First-principles data

Formula  Space group  Case  Functional  Remark  Result
cubic Al2V3C  P4132, cubic  -  OFR2  -  formation energy per atom -0.47 eV atom⁻¹
monoclinic YLa2Mg  C2/m, monoclinic  -  r2SCAN+SOC  doubtful: it includes the strain energy of another functional's geometry  formation energy per atom -0.05 eV atom⁻¹
L12 Ni3Ge  -  point defect Bi_Ge, 1 in 8  PET-MAD-S 1.6 (machine-learned potential)  -  substitution energy E_sub 2.28 eV
trigonal Nb2Si3C5  P3m1, trigonal  point defect Ge_C (site 3 of 5), 1 in 20  BEEF-vdW  -  near-Fermi-level density of states (DOS, window half-width ≈ 0.4 eV) 0.349 states/eV per atom
HfCu2Si2  I4/mmm  (100) surface, 3.7 Å film  HLE17  -  near-Fermi-level density of states (DOS, window half-width ≈ 0.2 eV) 0.429 states/eV per atom
tetragonal Ga5Co  I4/mcm, tetragonal  point defect V_Ga^× (9-fold site), 24-atom cell, Co-rich  r2SCAN+rVV10  -  defect formation enthalpy ΔH_f 0.46 eV
cubic Zn4ScLa  F-43m, cubic  point defect Y_Sc, 1 in 4  PBEsol  -  cell length a 7.620 Å; average distance from the dopant site to its 16 nearest neighbors 3.213 Å; volume change per atom 1.367 %
HfNbN2  Pbcm  -  MACE-MPA-0 (machine-learned potential)  -  average volume per atom 11.2 Å³ per atom
Fe2P2O7  P21/c  (010) surface, 4.9 Å film  r2SCAN+rVV10  -  highest spin moment of any atom 3.504 Bohr magnetons
trigonal Bi2AcLi3  P-3m1, trigonal  (11-20) surface, 9.5 Å film  PET-MAD-S 1.6 (machine-learned potential)  -  surface energy 0.63 J m⁻²
zinc silicate-V  Imma, orthorhombic  point defect As_O (site 1 of 4), 1 in 16  PBEsol  doubtful  total spin magnetic moment of the cell 0.500 Bohr magnetons; highest spin moment of any atom 0.177 Bohr magnetons
orthorhombic Pd3LiSr3  Cmcm, orthorhombic  -  HSE06  -  near-Fermi-level density of states (DOS, window half-width ≈ 0.4 eV) 0.351 states/eV per atom
Cd2Cu9Ca  -  (100) film, about 8 Å thick  N12-SX  doubtful  near-Fermi-level density of states (DOS, window half-width ≈ 0.2 eV) 0.235 states/eV per atom
ZrTiAg  I4mm  -  EAM (force field)  without LO-TO splitting  top zone-centre optical mode 222 cm^-1
GaIn3Te4  -  sheet  HSE06  -  calculated band gap E_g 1.99 eV
tetragonal Bi2Sc2Sr2S  I4/mmm, tetragonal  -  LDA  doubtful: it includes the strain energy of another functional's geometry  formation energy per atom -1.28 eV atom⁻¹
monoclinic As9SeS5  Cm, monoclinic  -  vdW-DF-C09  doubtful: it includes the strain energy of another functional's geometry  formation energy per atom -0.18 eV atom⁻¹
tetragonal AlCr  P4/nmm, tetragonal  (101) surface, 10.6 Å film  LDA  -  workfunction 4.11 eV
orthorhombic SnPdZr  Pnma, orthorhombic  (010) surface, 4.5 Å film  HSE06  -  near-Fermi-level density of states (DOS, window half-width ≈ 0.2 eV) 0.571 states/eV per atom
orthorhombic SnIn3AuSb  Pmm2, orthorhombic  point defect Ga_Sn, 1 in 4  HSE06  -  substitution energy E_sub -0.22 eV
InBi  P4/nmm  (100) surface, 7.3 Å film  r2SCAN+D3(BJ)  doubtful  near-Fermi-level density of states (DOS, window half-width ≈ 0.2 eV) 0.491 states/eV per atom
trigonal CdTlSbBr6  P312, trigonal  (11-20) surface, 3.6 Å film  HISS  -  ionisation energy 7.10 eV
MgLaSn2  I-42m  Y substituting for La (12-fold site), 1 in 8  vdW-DF2  -  near-Fermi-level density of states (DOS, window half-width ≈ 0.4 eV) 0.336 states/eV per atom
orthorhombic Cr2Ti3N5  Immm, orthorhombic  (001) surface, 14.6 Å film  r2SCAN  -  surface energy 2.77 J m⁻²
tetragonal Al4ZnNi2Hf  I4/mmm, tetragonal  point defect Ni_Zn^×, 32-atom cell, from the pure elements  HSE06  doubtful: it includes the strain energy of another functional's geometry  defect formation enthalpy ΔH_f 0.35 eV
GeCr2VSe6  R3  neutral H interstitial, 40-atom cell, from the pure elements  MACE-MPA-0 (machine-learned potential)  -  defect formation enthalpy ΔH_f 0.70 eV
Ti2CoAl  Cm  Ta substituting for Ti (3-fold site), 1 in 18  SevenNet-0 (machine-learned potential)  -  substitution energy E_sub 0.35 eV
orthorhombic FeV11  Immm, orthorhombic  -  SevenNet-l3i5 (machine-learned potential)  -  average volume per atom 13.3 Å³ per atom
rhombohedral Zn2Cu7Ca3  R-3m, rhombohedral  -  r2SCAN  -  formation energy per atom -0.15 eV atom⁻¹
LuPdAs  P31m  Au substituting for Pd, 1 in 9  HSE06  -  calculated occupied-unoccupied gap 0.000 eV
Ni6In2N  P4/mmm  neutral In vacancy, 36-atom cell, from the pure elements  HSE06  doubtful: it includes the strain energy of another functional's geometry  defect formation enthalpy ΔH_f 2.78 eV
Al5P2Sb3  R3m  neutral P vacancy (site 2 of 2), 70-atom cell, from the pure elements  SCAN+rVV10  doubtful: it includes the strain energy of another functional's geometry  defect formation enthalpy ΔH_f 3.81 eV